First-principles data

Crystal & Symmetry & Case & Method & Result & lab value \\
\hline
rhombohedral Sb & R-3m, No. 166 & R-3m starting geometry & LDA & compression modulus 48 GPa & bulk modulus = 38.3 GPa (298 K) \\
MnCo4Ni3 & P-4m2, No. 115 & (100) in-plane biaxial strain of -1.6% & PET-OMat-S (machine-learned potential) & volume per atom 11 A^3/atom & - \\